DFT results

## BiScO4 (P2/c)
G0W0 from r2SCAN (with r2SCAN's spin-orbit coupling added) results
computed min. direct gap (G0W0, incl. SOC): 3.04 eV
computed G₀W₀+SOC gap difference Eg(direct) − Eg(fundamental): 0.06 eV

## Sr4Zn (Cmcm, orthorhombic)
r2SCAN results
largest site-resolved magnetic moment: 0.07 Bohr magnetons
spontaneous magnetization: 0.00 T
abs((N_↑ − N_↓)/(N_↑ + N_↓)) at EF: 0.00 %
min(E_non-FM) − EFM: -4 meV per magnetic atom

## AuAsS (P21/m)
rev-vdW-DF2 results
formation energy per atom: 0.0 eV/atom

## MgZnS2 (Pna21, orthorhombic)
r2SCAN+rVV10 results
volume: 21 Å³/atom

## ScHfZr4Ge4 (P4/m, tetragonal)
r2SCAN results
volume: 19 Å³/atom

## Hf4PdAg (P4/mmm, tetragonal)
isotropic Eliashberg theory in r2SCAN results
Tc obtained from the isotropic Eliashberg equations with the r²SCAN functional: 1.1 K

## Li4Ni3Ti3Sb2O16 (Cm)
r2SCAN+U results
net magnetic moment μ: 0.0 μ_B/atom

## huntite-type yttrium gallium borate, (01-12) surface plane
r2SCAN results
specific surface energy: 1.5 J/m^2